Computed values

Formula  Symmetry  System  Theory  Result
PrHo3S6  P21/m  -  r2SCAN meta-GGA  phonon free energy at 50 K 34 meV/atom; phonon free energy at 100 K 30 meV/atom; phonon free energy at 200 K 12 meV/atom; phonon free energy at 298 K -16 meV/atom; phonon free energy at 600 K -145 meV/atom; phonon free energy at 1000 K -376 meV/atom
TaZn2LaBa2O8  #123  -  r2SCAN meta-GGA  highest infrared-active longitudinal optical mode frequency 714 cm^-1
TlC4O2F2  #2  n-type conduction  HSE06 + SOC  S (600 K, doping 1e+18 cm⁻³) -595 uV/K; S (600 K, doping 1e+19 cm⁻³) -398 uV/K; S (600 K, doping 1e+20 cm⁻³) -207 uV/K; S (600 K, doping 1e+21 cm⁻³) -48 uV/K
ordered CdTe0.5Se0.5  #115  Cd 3d core electrons, reference: cadmium, in space group 194  r2SCAN meta-GGA  binding energy E_B (E_VBM = 0) 404.51 eV; binding energy shift ΔE_B -0.69 eV; initial-state contribution to the core-level shift -1.59 eV; final-state screening contribution to the chemical shift 0.89 eV
FeCsP2O7  #14  -  r²SCAN+U and HSE06  static dielectric constant κ 8
NiFe15  #221  -  r2SCAN meta-GGA  dν/dP of the highest-wavenumber mode 3.4 cm-1/GPa; Grüneisen parameter of the highest-frequency mode 2.18; lowest mode gamma of vibrations at 50 cm-1 or higher 1.2; modulus of volume elasticity 199 GPa
ErNaS2  #166  -  r2SCAN meta-GGA  hole Fröhlich coupling constant 2.3; Fröhlich α for electrons 1.9
rhombohedral Al4C3  R-3m  holes  r²SCAN + SOC  S (900 K, doping 1e+18 cm⁻³) 773 uV/K; S (900 K, doping 1e+19 cm⁻³) 575 uV/K; S (900 K, doping 1e+20 cm⁻³) 376 uV/K; S (900 K, doping 1e+21 cm⁻³) 180 uV/K